Relaxed structures from a DFT study of an extra O atom in amorphous Zr41Si11N48

They can include metastable forms, forms that only their symmetry keeps from distorting, and reference structures, such as a clean host or a free molecule. Many lattices were held, and may come from another functional. Learned potentials proposed many of the starting structures, and made any amorphous part.

A cell of the glass with one added O atom (54 N, 1 O, 12 Si and 46 Zr atoms), relaxed in r2SCAN:
113
Lattice="11.621 -0.1029 -0.2677 -0.1036 11.6461 -0.0037 -0.2702 -0.0045 11.9317" pbc="T T T"
N 10.923 1.578 0.229
Zr 9.414 5.364 0.164
Si 1.403 4.952 0.294
N 9.581 7.623 0.296
Zr 6.178 8.161 0.5
Si 5.684 3.246 0.561
Zr 0.137 7.615 0.711
Zr 4.229 5.64 0.927
N 5.481 10.241 0.947
Zr 3.347 9.364 0.986
Zr 10.246 11.007 1.29
Zr 4.556 0.654 1.46
Si 6.879 5.094 1.511
N 8.668 1.22 1.664
N 1.502 5.939 1.747
N 4.21 7.709 1.762
N 2.741 1.833 1.853
N 9.752 4.312 1.982
Zr 10.629 2.358 2.149
Zr 9.241 7.902 2.348
N 7.144 8.19 2.309
N 3.22 10.836 2.466
Zr 7.177 2.172 2.58
N 9.064 10.005 2.582
Zr 2.54 3.704 2.817
Zr 11.35 5.425 2.826
Zr 1.667 0.355 3.018
N 11.133 0.422 2.992
Zr 7 10.232 3.012
N 3.999 5.378 3.128
Si 0.426 9.036 3.111
N 5.981 0.538 3.258
Zr 2.546 7.045 3.398
Zr 5.691 7.051 3.388
N 0.546 3.539 3.491
Zr 8.212 4.974 3.879
N 9.745 6.415 3.921
N 8.022 2.71 4.45
N 5.674 9.22 4.392
Zr 4.262 11.044 4.39
Zr 10.07 10.671 4.455
N 1.212 6.176 4.819
N 2.446 0.387 4.87
N 2.972 3.437 4.87
N 6.45 5.7 4.892
N 8.064 10.919 4.88
N 3.895 7.217 5.149
Zr 11.073 7.553 5.16
Zr 4.353 5.045 5.28
Zr 1.054 4.072 5.547
Zr 7.051 0.874 5.573
Si 4.87 8.501 5.78
N 5.02 0.794 5.888
Si 8.904 2.954 5.867
N 10.65 3.182 5.875
N 9.763 8.996 5.903
N 3.772 9.787 6.171
Zr 3.278 1.917 6.351
Zr 1.756 10.633 6.35
N 11.274 11.44 6.49
N 8.628 4.539 6.584
Zr 7.81 9.484 6.581
N 11.242 6.005 6.739
Si 10.344 4.618 6.922
Zr 1.926 6.888 6.908
N 0.871 8.693 6.857
Zr 6.838 5.818 7.007
N 6.142 8.111 6.965
N 8.501 1.811 7.07
N 1.488 2.877 7.331
N 6.793 11.176 7.268
Zr 11.29 1.711 7.391
N 2.77 0.257 7.636
Zr 10.883 9.62 7.647
Zr 4.733 11.076 7.568
Si 4.958 3.722 7.661
Si 4.323 5.923 8.05
N 8.922 9.926 8.442
N 10.645 4.033 8.54
Zr 8.293 0.209 8.658
N 6.388 3.681 8.716
Zr 8.504 3.456 8.773
Zr 2.372 4.135 8.817
N 1.538 6.191 8.905
Zr 11.145 6.236 9.055
N 9.983 1.464 9.289
Si 8.241 6.44 9.343
Zr 5.874 7.967 9.255
N 10.995 8.267 9.537
Si 3.75 9.539 9.65
N 0.755 10.72 9.627
Zr 2.601 0.392 9.668
Zr 5.288 2.14 9.918
N 6.901 0.841 10.104
Zr 2.909 7.005 10.274
N 1.107 1.932 10.354
Zr 11.19 0.268 10.499
Zr 11.043 3.209 10.541
Zr 6.214 5.066 10.474
Zr 9.045 8.984 10.557
Si 0.494 9.382 10.658
N 6.866 9.123 10.764
N 8.824 3.542 10.864
Zr 5.564 10.85 10.906
N 4.98 6.704 11.043
O 8.953 11.206 11.146
N 2.556 5.054 11.185
N 11.264 5.462 11.16
N 3.966 0.881 11.309
N 1.673 8.413 11.479
Zr 8.392 1.585 11.558
N 11.061 9.899 11.635
Zr 2.635 2.77 11.74

A cell of the glass after its guest was taken out (54 N, 12 Si and 46 Zr atoms), relaxed in r2SCAN:
112
Lattice="11.621 -0.1029 -0.2677 -0.1036 11.6461 -0.0037 -0.2702 -0.0045 11.9317" pbc="T T T"
N 10.915 1.516 0.249
Zr 9.419 5.328 0.194
Si 1.41 4.943 0.289
N 9.598 7.589 0.307
Zr 6.124 8.168 0.5
Si 5.701 3.236 0.556
Zr 0.128 7.572 0.713
Zr 4.237 5.63 0.929
N 5.447 10.239 0.941
Zr 3.299 9.373 1.03
Zr 10.246 11.051 1.332
Zr 4.566 0.664 1.456
Si 6.883 5.093 1.51
N 8.663 1.12 1.649
N 1.512 5.915 1.75
N 2.747 1.843 1.844
N 4.185 7.712 1.77
N 9.736 4.292 2.018
Zr 10.642 2.351 2.16
Zr 9.21 7.887 2.332
N 7.135 8.206 2.28
N 3.236 10.866 2.487
Zr 7.215 2.153 2.564
N 9.105 9.973 2.651
Zr 2.544 3.707 2.809
Zr 11.359 5.422 2.836
Zr 1.677 0.376 3.024
N 11.142 0.435 3.046
Si 0.514 9.054 3.048
Zr 7.031 10.249 3.01
N 4.022 5.374 3.13
N 5.994 0.542 3.257
Zr 2.562 7.024 3.398
Zr 5.702 7.048 3.383
N 0.557 3.536 3.489
Zr 8.223 4.979 3.873
N 9.747 6.45 3.9
N 8.025 2.717 4.446
N 5.708 9.223 4.401
Zr 4.273 11.049 4.39
Zr 10.073 10.738 4.512
N 1.204 6.189 4.809
N 2.45 0.391 4.877
N 2.98 3.442 4.872
N 6.464 5.709 4.887
N 8.071 10.97 4.893
N 3.897 7.211 5.163
Zr 11.081 7.532 5.197
Zr 4.371 5.031 5.285
Zr 1.066 4.083 5.546
Zr 7.033 0.907 5.573
Si 4.879 8.504 5.774
N 5.01 0.798 5.885
Si 8.91 2.962 5.861
N 10.659 3.186 5.877
N 9.758 9.01 5.869
N 3.769 9.783 6.162
Zr 1.765 10.636 6.348
Zr 3.284 1.919 6.357
N 11.262 11.46 6.492
N 8.637 4.55 6.577
Zr 7.797 9.508 6.568
N 11.248 6.011 6.734
N 0.866 8.701 6.843
Si 10.351 4.622 6.918
Zr 1.977 6.905 6.889
Zr 6.848 5.842 6.985
N 6.148 8.119 6.962
N 8.497 1.828 7.066
N 1.496 2.891 7.332
N 6.777 11.187 7.258
Zr 11.309 1.744 7.406
N 2.765 0.255 7.642
Zr 10.886 9.633 7.645
Zr 4.728 11.07 7.574
Si 4.991 3.71 7.665
Si 4.346 5.906 8.06
N 10.666 4.042 8.533
N 8.929 9.951 8.453
Zr 8.288 0.231 8.64
N 6.402 3.64 8.744
Zr 8.524 3.452 8.774
Zr 2.398 4.153 8.807
N 1.559 6.221 8.889
Zr 11.167 6.225 9.049
Zr 5.845 7.947 9.246
N 9.929 1.513 9.326
Si 8.231 6.414 9.337
N 10.993 8.247 9.492
Si 3.733 9.527 9.636
N 0.736 10.709 9.615
Zr 2.587 0.375 9.671
Zr 5.317 2.096 9.922
N 6.938 0.778 10.17
N 1.096 1.927 10.349
Zr 2.884 7.027 10.299
Zr 11.159 0.275 10.476
Zr 6.194 5.049 10.476
Zr 8.992 8.82 10.48
Zr 11.044 3.198 10.552
Si 0.416 9.396 10.655
N 6.859 9.105 10.756
N 8.838 3.559 10.878
Zr 5.554 10.827 10.902
N 4.963 6.694 11.041
N 2.56 5.063 11.181
N 11.273 5.462 11.159
N 3.968 0.88 11.3
Zr 8.401 1.61 11.543
N 1.602 8.461 11.509
N 10.865 9.954 11.538
Zr 2.643 2.774 11.723

A cell of the glass with one added O atom (54 N, 1 O, 12 Si and 46 Zr atoms), relaxed in r2SCAN:
113
Lattice="11.621 -0.1029 -0.2677 -0.1036 11.6461 -0.0037 -0.2702 -0.0045 11.9317" pbc="T T T"
N 10.794 1.204 0.072
Zr 9.412 5.396 0.253
Si 1.263 5.058 0.376
N 9.584 7.611 0.385
Zr 6.206 8.106 0.519
Si 5.599 3.252 0.598
N 0.861 3.442 0.84
Zr 0.128 7.7 0.839
Zr 4.169 5.633 0.952
Zr 3.376 9.36 0.982
N 5.557 10.227 0.957
Zr 10.525 10.984 1.32
Zr 4.609 0.628 1.503
Si 6.839 5.087 1.538
N 8.738 1.465 1.647
N 1.525 5.998 1.805
N 4.235 7.719 1.795
Zr 10.789 2.402 1.946
N 2.822 1.782 1.978
N 9.791 4.33 2.095
Zr 9.27 8.008 2.424
N 7.158 8.212 2.355
N 9.104 10.126 2.507
N 3.318 10.772 2.525
Zr 7.195 2.251 2.588
Zr 2.506 3.701 2.807
Zr 11.32 5.498 2.929
Zr 7.055 10.289 2.901
N 11.223 0.592 3.029
Zr 1.736 0.283 3.069
N 3.957 5.347 3.148
Si 0.407 9.134 3.177
N 6.015 0.579 3.27
Zr 5.688 7.038 3.404
Zr 2.527 7.095 3.422
O 0.526 3.626 3.595
Zr 8.221 4.989 3.878
N 9.723 6.479 3.964
Zr 10.11 10.773 4.426
Zr 4.323 11.032 4.446
N 7.969 2.767 4.485
N 5.828 9.228 4.539
N 8.085 11.007 4.741
N 2.527 0.356 4.925
N 2.907 3.425 4.879
N 6.433 5.682 4.912
N 1.176 6.24 4.862
N 3.934 7.212 5.088
Zr 11.041 7.649 5.22
Zr 4.324 5.034 5.269
Zr 7.073 0.911 5.52
Zr 1.061 4.109 5.629
Si 4.842 8.463 5.816
Si 8.895 2.987 5.873
N 10.645 3.221 5.883
N 5.074 0.778 5.963
N 9.628 9.051 6.074
Zr 7.569 9.416 6.104
N 3.769 9.761 6.199
Zr 3.296 1.897 6.36
Zr 1.759 10.636 6.394
N 8.617 4.562 6.614
N 11.3 11.5 6.59
N 11.221 6.037 6.769
Si 10.33 4.645 6.936
N 0.821 8.731 6.889
N 8.464 1.831 7.045
Zr 6.8 5.798 7.007
Zr 1.844 6.883 6.99
N 6.074 8.025 6.996
N 6.883 10.977 7.228
N 1.508 2.9 7.327
Zr 11.33 1.814 7.469
Zr 4.771 11.036 7.606
N 2.83 0.261 7.664
Si 4.936 3.683 7.717
Zr 10.838 9.675 7.674
Si 4.262 5.873 8.07
N 10.649 3.999 8.531
Zr 8.266 0.278 8.59
Zr 8.51 3.488 8.804
N 6.37 3.62 8.765
Zr 2.312 4.061 8.934
N 1.513 6.115 8.96
Zr 11.108 6.186 9.105
Zr 5.841 7.91 9.248
N 9.438 10.462 9.174
N 9.779 1.614 9.408
Si 8.216 6.389 9.364
N 11.015 8.202 9.458
Zr 2.585 0.356 9.68
Si 3.738 9.482 9.672
N 0.838 10.64 9.655
Zr 5.277 2.076 9.993
N 1.016 1.929 10.119
N 6.955 0.765 10.182
Zr 11.017 0.072 10.267
Zr 2.881 6.961 10.312
Zr 6.18 5.016 10.522
Zr 9.026 8.729 10.51
Zr 11.037 3.08 10.597
Si 0.477 9.302 10.634
N 6.906 9.087 10.73
Zr 5.587 10.782 10.902
N 8.797 3.616 10.957
N 4.94 6.661 11.082
N 11.22 5.54 11.193
N 2.418 4.969 11.287
N 3.91 0.843 11.361
Zr 8.369 1.69 11.538
N 1.64 8.389 11.52
N 10.938 9.842 11.555
Zr 2.536 2.668 11.835

A cell of the glass after its guest was taken out (54 N, 12 Si and 46 Zr atoms), relaxed in r2SCAN:
112
Lattice="11.621 -0.1029 -0.2677 -0.1036 11.6461 -0.0037 -0.2702 -0.0045 11.9317" pbc="T T T"
N 10.789 1.204 0.066
Zr 9.42 5.384 0.264
Si 1.265 5.062 0.387
N 9.598 7.59 0.39
Zr 6.21 8.105 0.517
Si 5.614 3.249 0.594
N 0.858 3.454 0.898
Zr 4.186 5.626 0.948
Zr 0.138 7.699 0.854
N 5.554 10.222 0.949
Zr 3.387 9.362 0.986
Zr 10.514 10.978 1.325
Zr 4.595 0.639 1.501
Si 6.865 5.093 1.538
N 8.725 1.421 1.64
N 1.525 6.022 1.8
N 4.245 7.718 1.79
Zr 10.786 2.375 1.921
N 2.814 1.787 1.966
N 9.856 4.299 2.16
Zr 9.267 7.992 2.429
N 7.159 8.215 2.353
N 9.106 10.113 2.51
N 3.315 10.778 2.522
Zr 7.199 2.241 2.588
Zr 2.493 3.74 2.797
Zr 11.338 5.511 2.925
Zr 7.059 10.292 2.901
N 11.234 0.601 3.032
Zr 1.733 0.308 3.075
N 3.948 5.35 3.145
Si 0.404 9.138 3.185
N 6.012 0.58 3.264
Zr 5.692 7.044 3.406
Zr 2.527 7.1 3.429
Zr 8.243 4.984 3.871
N 9.722 6.487 3.979
Zr 10.118 10.773 4.449
Zr 4.32 11.033 4.441
N 7.964 2.763 4.484
N 5.836 9.232 4.539
N 8.087 11.013 4.739
N 2.529 0.348 4.927
N 2.857 3.434 4.861
N 6.431 5.675 4.904
N 1.19 6.28 4.889
N 3.954 7.214 5.076
Zr 11.05 7.64 5.224
Zr 4.317 5.03 5.256
Zr 7.068 0.912 5.524
Zr 1.038 4.156 5.601
Si 4.851 8.464 5.816
Si 8.89 2.986 5.871
N 10.639 3.225 5.863
N 5.066 0.787 5.959
N 9.63 9.068 6.065
Zr 7.573 9.419 6.102
N 3.775 9.759 6.199
Zr 3.261 1.904 6.337
Zr 1.763 10.627 6.4
N 8.614 4.557 6.618
N 11.296 11.495 6.57
N 11.209 6.042 6.778
Si 10.326 4.644 6.935
N 0.821 8.736 6.91
N 8.458 1.83 7.044
Zr 6.796 5.79 7
Zr 1.848 6.884 6.993
N 6.082 8.021 6.995
N 6.882 10.981 7.225
N 1.505 2.885 7.315
Zr 11.335 1.82 7.447
Zr 4.767 11.049 7.599
N 2.832 0.26 7.664
Si 4.928 3.678 7.71
Zr 10.839 9.674 7.67
Si 4.258 5.87 8.061
N 10.653 3.989 8.526
Zr 8.264 0.277 8.587
Zr 8.512 3.483 8.802
N 6.367 3.612 8.758
Zr 2.296 4.056 8.918
N 1.513 6.11 8.964
Zr 11.107 6.185 9.105
Zr 5.844 7.906 9.245
N 9.435 10.46 9.175
N 9.773 1.615 9.41
Si 8.217 6.384 9.365
N 11.015 8.201 9.463
Zr 2.581 0.358 9.682
Si 3.737 9.476 9.665
N 0.836 10.642 9.659
Zr 5.276 2.077 9.99
N 1.023 1.934 10.139
N 6.947 0.764 10.178
Zr 11.011 0.07 10.263
Zr 2.876 6.955 10.323
Zr 6.187 5.011 10.52
Zr 9.036 8.726 10.514
Zr 11.036 3.08 10.606
Si 0.475 9.303 10.639
N 6.91 9.085 10.728
Zr 5.583 10.778 10.895
N 8.799 3.616 10.966
N 4.942 6.656 11.079
N 11.222 5.526 11.192
N 2.418 4.968 11.297
N 3.907 0.841 11.358
Zr 8.364 1.686 11.533
N 1.64 8.393 11.525
N 10.933 9.845 11.558
Zr 2.519 2.666 11.846

A cell of the glass with one added O atom (54 N, 1 O, 12 Si and 46 Zr atoms), relaxed in r2SCAN:
113
Lattice="11.6141 -0.1849 -0.0059 -0.1854 11.9539 -0.21 -0.006 -0.2082 11.4432" pbc="T T T"
N 3.108 8.284 -0.113
N 10.738 2.77 -0.003
N 9.979 6.021 0.214
N 0.237 8.652 0.193
Zr 10.982 10.557 0.212
Zr 3.4 3.635 0.317
N 6.426 6.406 0.278
N 8.904 11.347 0.378
N 5.397 3.235 0.727
Zr 0.755 1.765 0.831
Si 2.027 11.401 0.947
Zr 8.229 6.985 1.219
N 3.972 5.446 1.312
Zr 9.612 3.974 1.357
Si 1.062 4.487 1.544
Zr 0.078 6.97 1.479
Zr 6.348 9.944 1.744
Si 3.679 1.004 1.849
Zr 6.371 1.669 1.802
Zr 6.002 4.911 1.917
N 8.528 2.038 1.973
Zr 2.979 9.12 2.054
N 10.633 10.448 2.372
N 8.11 5.332 2.571
N 1.865 7.444 2.596
N 7.672 8.559 2.569
N 6.83 11.724 2.597
Zr 9.313 0.086 2.672
N 11.451 1.387 2.945
N 4.843 9.244 3.017
Zr 3.092 5.822 3.123
N 10.628 7.31 3.157
N 5.966 3.078 3.488
N 5.269 6.088 3.533
Zr 0.712 11.541 3.471
Zr 1.741 2.858 3.558
O 9.964 3.779 3.586
Zr 9.462 9.126 3.607
N 2.12 9.939 3.824
Si 10.731 2.387 4.208
Zr 7.954 2.968 4.155
Zr 9.475 5.925 4.235
Zr 6.318 7.77 4.244
N 3.362 3.934 4.33
Zr 0.941 8.215 4.384
Zr 4.387 1.748 4.52
N 8.73 10.895 4.507
N 2.386 1.128 4.617
Zr 6.663 11.527 4.678
N 0.481 3.248 5.145
Zr 5.385 4.754 5.131
Zr 3.854 9.952 5.107
N 8.423 7.605 5.151
N 7.499 1.466 5.533
N 11.589 -0.273 5.574
N 4.859 -0.02 5.626
N 7.55 4.359 5.648
N 6.205 9.505 5.576
Si 3.122 7.244 5.766
Zr 9.572 0.558 6.019
Si 11.262 9.983 6.026
Zr 2.242 4.59 6.159
N 10.113 5.464 6.221
Si 0.101 6.454 6.292
N 5.956 6.465 6.337
Zr 8.203 9.424 6.448
Zr 1.344 1.256 6.522
Zr 10.947 3.615 6.923
N 4.213 4.031 6.905
Zr 8.069 6.155 6.934
Zr 7.098 2.816 7.199
Zr 5.382 8.309 7.247
N 3.758 9.776 7.443
N 1.457 3.153 7.608
Zr 1.677 8.942 7.624
Zr 4.819 0.128 7.838
N 10.865 1.436 7.75
N 2.899 0.813 7.882
N 7.416 8.407 8.04
Si 8.067 -0.197 8.233
Zr 5.063 5.427 8.172
N 5.529 2.022 8.443
Si 9.248 1.91 8.451
Si 1.025 5.77 8.539
Zr 3.374 2.874 8.557
Zr 10.604 11.259 8.554
N 7.032 4.726 8.699
N 9.089 6.413 8.851
N 11.324 4.474 8.992
N 5.009 7.428 9.245
N 0.948 7.366 9.257
Zr 0.219 2.583 9.534
N 1.941 9.774 9.611
Zr 9.232 4.482 9.682
Zr 7.178 7.024 9.711
N 10.157 9.618 9.706
N 4.204 11.589 9.732
Zr 2.243 -0.012 9.812
Zr 4.123 9.392 9.836
N 4.239 4.395 9.972
Zr 10.269 7.526 10.122
Zr 8.098 10.066 10.202
Zr 6.334 3.071 10.304
N 2.159 2.179 10.417
N 0.035 0.322 10.516
Si 1.565 8.361 10.55
N 6.808 0.975 11.036
N 8.356 8.121 10.995
Si 5.567 -0.184 11.147
Zr 4.384 6.327 11.07
N 5.884 10.091 11.115
Zr 8.983 1.26 11.219
N 8.157 3.492 11.224

A cell of the glass after its guest was taken out (54 N, 12 Si and 46 Zr atoms), relaxed in r2SCAN:
112
Lattice="11.6141 -0.1849 -0.0059 -0.1854 11.9539 -0.21 -0.006 -0.2082 11.4432" pbc="T T T"
N 3.115 8.276 -0.105
N 10.747 2.757 -0.02
N 9.98 6.025 0.213
N 0.24 8.651 0.201
Zr 10.987 10.553 0.21
Zr 3.404 3.624 0.318
N 6.435 6.378 0.292
N 8.915 11.355 0.377
N 5.393 3.219 0.723
Zr 0.753 1.759 0.816
Si 2.027 11.399 0.946
Zr 8.242 6.957 1.233
N 3.964 5.423 1.315
Zr 9.615 3.936 1.367
Zr 0.073 6.97 1.496
Si 1.024 4.491 1.57
Zr 6.362 9.928 1.749
Si 3.683 0.999 1.842
Zr 6.38 1.66 1.818
Zr 6.005 4.884 1.927
N 8.538 2.055 1.986
Zr 2.983 9.123 2.059
N 10.634 10.44 2.372
N 8.176 5.249 2.599
N 1.869 7.446 2.6
N 7.673 8.529 2.582
N 6.837 11.716 2.592
Zr 9.332 0.092 2.674
N 11.426 1.378 2.93
N 4.848 9.243 3.02
Zr 3.097 5.818 3.129
N 10.631 7.319 3.172
N 5.958 3.076 3.489
N 5.28 6.079 3.529
Zr 0.709 11.55 3.474
Zr 1.697 2.868 3.566
Zr 9.466 9.134 3.603
N 2.121 9.947 3.832
Si 10.643 2.566 4.054
Zr 7.993 2.985 4.136
N 3.353 3.93 4.328
Zr 9.465 5.952 4.266
Zr 6.308 7.77 4.259
Zr 0.95 8.219 4.386
Zr 4.362 1.758 4.508
N 8.731 10.904 4.509
N 2.356 1.145 4.62
Zr 6.664 11.544 4.676
N 0.415 3.319 5.098
Zr 5.394 4.749 5.131
Zr 3.86 9.956 5.117
N 8.415 7.595 5.157
N 11.404 11.659 5.374
N 7.511 1.477 5.527
N 4.853 -0.005 5.623
N 7.576 4.374 5.647
N 6.206 9.517 5.58
Si 3.138 7.246 5.763
Zr 9.579 0.579 5.999
Si 11.254 9.961 6.029
Zr 2.235 4.602 6.148
N 10.124 5.498 6.233
Si 0.11 6.477 6.314
N 5.954 6.467 6.341
Zr 8.205 9.43 6.449
Zr 1.336 1.244 6.53
Zr 10.923 3.618 6.887
N 4.212 4.027 6.895
Zr 8.064 6.157 6.955
Zr 7.12 2.825 7.188
Zr 5.39 8.311 7.256
N 3.76 9.773 7.447
N 1.448 3.152 7.57
Zr 1.675 8.932 7.631
N 10.86 1.438 7.726
Zr 4.824 0.136 7.84
N 2.899 0.814 7.879
N 7.423 8.406 8.048
Si 8.078 -0.2 8.227
Zr 5.062 5.425 8.171
Si 9.25 1.905 8.445
N 5.534 2.027 8.435
Zr 3.368 2.88 8.545
Si 1.021 5.764 8.542
Zr 10.608 11.245 8.544
N 7.029 4.732 8.704
N 9.091 6.411 8.866
N 11.324 4.464 8.985
N 0.953 7.355 9.271
N 5.013 7.424 9.254
Zr 0.214 2.583 9.512
N 1.945 9.766 9.616
Zr 9.245 4.484 9.699
Zr 7.182 7.022 9.726
N 10.152 9.615 9.709
N 4.205 11.589 9.734
Zr 2.242 -0.016 9.806
Zr 4.124 9.39 9.843
N 4.24 4.391 9.973
Zr 10.27 7.523 10.14
Zr 8.1 10.063 10.204
Zr 6.335 3.066 10.299
N 2.151 2.184 10.407
N 0.042 0.306 10.503
Si 1.57 8.354 10.56
N 6.81 0.967 11.037
N 8.353 8.117 11.024
Zr 4.392 6.318 11.077
N 5.883 10.088 11.125
Si 5.564 -0.186 11.156
Zr 8.977 1.251 11.196
N 8.158 3.477 11.222

A cell of the glass after its guest was taken out (54 N, 12 Si and 46 Zr atoms), relaxed in r2SCAN:
112
Lattice="11.6141 -0.1849 -0.0059 -0.1854 11.9539 -0.21 -0.006 -0.2082 11.4432" pbc="T T T"
N 3.098 8.275 -0.137
N 10.754 2.751 -0.017
N 9.993 6.047 0.136
N 0.215 8.69 0.126
Zr 10.96 10.569 0.17
N 6.461 6.413 0.296
Zr 3.419 3.646 0.381
N 8.908 11.384 0.366
Zr 0.765 1.777 0.788
N 5.404 3.251 0.797
Si 2.041 11.415 0.915
Zr 8.276 6.975 1.189
Zr 9.645 3.934 1.376
N 4.005 5.453 1.358
Zr 0.124 7.017 1.41
Si 1.026 4.519 1.615
Si 3.765 0.97 1.82
Zr 6.415 9.926 1.758
Zr 6.468 1.73 1.913
N 8.578 2.087 2.038
Zr 6.036 4.909 1.997
Zr 3.061 9.172 2.022
N 10.633 10.487 2.345
N 1.926 7.501 2.533
Zr 9.313 0.114 2.614
N 7.736 8.52 2.594
N 6.871 11.726 2.596
N 8.271 5.312 2.681
N 11.473 1.367 2.896
N 4.912 9.238 3.042
Zr 3.071 5.859 3.133
N 10.763 7.496 3.052
Zr 0.726 11.577 3.427
N 6.033 3.158 3.527
Zr 1.71 2.845 3.56
N 5.291 6.114 3.577
Zr 9.517 9.198 3.582
N 2.181 9.998 3.765
Si 10.681 2.558 3.976
Zr 9.663 6.074 4.214
Zr 8.117 3.2 4.338
N 3.326 3.916 4.336
Zr 6.412 7.742 4.253
Zr 0.953 8.326 4.264
Zr 4.361 1.692 4.503
N 2.385 1.134 4.617
N 8.738 10.889 4.552
Zr 6.697 11.515 4.686
N 0.41 3.233 5.118
Zr 3.91 9.927 5.095
Zr 5.245 4.72 5.158
N 8.509 7.538 5.237
N 11.588 -0.262 5.519
N 7.59 1.438 5.455
N 4.87 -0.034 5.63
N 6.275 9.462 5.597
N 9.511 4.726 5.706
Si 2.971 7.164 5.8
N 7.06 4.085 5.947
Zr 9.602 0.558 5.984
Si 11.28 10.019 6.005
Zr 2.23 4.495 6.197
Si 0.552 6.62 6.227
N 5.96 6.466 6.394
Zr 1.316 1.239 6.531
Zr 8.226 9.378 6.537
Zr 7.992 5.795 6.84
Zr 10.855 3.623 6.853
N 4.134 4.048 6.975
Zr 7.004 2.524 7.266
Zr 5.396 8.306 7.266
N 3.819 9.79 7.489
N 1.452 3.124 7.611
Zr 1.731 8.972 7.574
N 10.871 1.466 7.66
Zr 4.76 0.065 7.873
N 2.866 0.784 7.892
Si 8.026 -0.128 8.202
Zr 5.071 5.373 8.226
N 7.258 8.75 8.28
Si 9.276 1.91 8.462
Si 1.028 5.765 8.549
Zr 10.564 11.304 8.539
N 5.419 1.984 8.565
Zr 3.347 2.833 8.627
N 9.03 6.446 8.721
N 7.034 4.687 8.777
N 11.266 4.505 8.922
N 0.913 7.387 9.22
N 4.991 7.381 9.245
Zr 0.197 2.621 9.49
N 1.956 9.774 9.585
Zr 9.199 4.502 9.697
Zr 7.197 7.076 9.667
N 10.114 9.637 9.656
Zr 2.202 -0.033 9.819
N 4.184 11.588 9.781
Zr 4.124 9.412 9.853
N 4.256 4.4 10.025
Zr 10.277 7.526 10.043
Zr 8.053 10.066 10.139
N 2.142 2.217 10.444
Zr 6.319 3.077 10.36
N 0.056 0.304 10.489
Si 1.56 8.369 10.509
N 8.367 8.13 10.995
N 6.781 0.986 11.123
Zr 4.416 6.337 11.111
Si 5.517 -0.151 11.233
Zr 8.963 1.271 11.161
N 5.847 10.115 11.184
N 8.168 3.489 11.27

A cell of the glass after its guest was taken out (54 N, 12 Si and 46 Zr atoms), relaxed in r2SCAN:
112
Lattice="11.6141 -0.1849 -0.0059 -0.1854 11.9539 -0.21 -0.006 -0.2082 11.4432" pbc="T T T"
N 3.097 8.263 -0.096
N 10.766 2.673 -0.017
N 9.959 6.03 0.144
N 0.204 8.689 0.148
Zr 10.933 10.542 0.218
Zr 3.425 3.614 0.339
N 6.429 6.391 0.281
N 8.895 11.335 0.375
N 5.412 3.225 0.721
Zr 0.762 1.741 0.823
Si 2.023 11.402 0.942
Zr 9.552 3.945 1.241
N 3.938 5.406 1.316
Zr 8.26 6.895 1.256
Zr 0.111 7.04 1.456
Si 0.916 4.561 1.632
Zr 6.378 1.664 1.834
Zr 6.42 9.856 1.766
Si 3.667 1.009 1.888
N 8.534 2.011 1.948
Zr 6.011 4.886 1.967
Zr 3.047 9.189 2.069
N 10.589 10.428 2.44
N 8.192 5.104 2.49
N 1.918 7.524 2.55
Zr 9.28 0.037 2.647
N 6.875 11.67 2.567
N 7.721 8.451 2.651
N 11.493 1.371 2.952
Zr 3.109 5.881 3.111
N 4.906 9.286 3.075
N 10.722 7.257 3.195
N 5.951 3.126 3.48
N 5.304 6.125 3.539
Zr 0.663 11.552 3.457
Zr 1.672 2.936 3.562
Zr 9.467 8.961 3.749
N 2.148 9.996 3.824
Si 10.615 2.435 4.076
Zr 8.012 3.078 4.099
Zr 10.644 5.257 4.078
N 3.338 3.991 4.306
Zr 6.345 7.799 4.363
Zr 0.997 8.256 4.37
Zr 4.327 1.79 4.534
N 8.679 10.828 4.635
Zr 6.641 11.534 4.642
N 2.289 1.27 4.722
N 0.287 3.746 4.87
Zr 5.37 4.766 5.136
Zr 3.851 9.999 5.15
N 7.555 1.457 5.422
N 8.366 7.833 5.382
N 11.394 11.636 5.36
N 4.836 0.041 5.641
N 7.463 4.27 5.731
N 6.143 9.577 5.668
Si 3.14 7.274 5.757
Zr 9.59 0.558 5.979
Si 11.267 9.96 6.04
Zr 2.238 4.657 6.118
N 10.175 5.513 6.11
N 6.014 6.507 6.352
Si 0.104 6.584 6.378
Zr 1.34 1.122 6.631
Zr 8.123 9.503 6.582
Zr 8.148 6.042 6.734
Zr 10.96 3.575 6.84
N 4.169 4.063 6.898
Zr 7.109 2.712 7.153
Zr 5.322 8.33 7.295
N 1.422 3.119 7.411
N 3.717 9.782 7.46
Zr 1.674 8.932 7.635
N 10.899 1.42 7.706
Zr 4.823 0.14 7.882
N 2.915 0.818 7.952
Zr 5.116 5.397 8.174
Si 8.047 -0.059 8.278
Si 9.294 1.91 8.414
N 5.484 2.047 8.437
N 7.208 8.802 8.359
Zr 3.329 2.915 8.53
Si 1.018 5.717 8.558
Zr 10.598 11.237 8.552
N 7.05 4.691 8.678
N 9.009 6.504 8.733
N 11.262 4.459 8.922
N 4.959 7.388 9.244
N 0.936 7.324 9.272
Zr 0.179 2.594 9.533
Zr 9.171 4.501 9.569
N 1.943 9.751 9.612
Zr 7.173 7.072 9.688
N 10.1 9.606 9.676
Zr 2.228 -0.029 9.842
N 4.205 11.564 9.759
Zr 4.119 9.368 9.881
N 4.265 4.368 9.974
Zr 10.249 7.509 10.091
Zr 8.037 10.014 10.164
Zr 6.303 3.044 10.273
N 2.101 2.219 10.43
N 0.055 0.251 10.516
Si 1.56 8.344 10.549
N 8.333 8.108 11.041
N 6.778 0.949 11.067
N 8.194 3.418 11.088
Zr 4.402 6.3 11.067
Si 5.537 -0.205 11.205
Zr 8.965 1.205 11.167
N 5.84 10.069 11.192
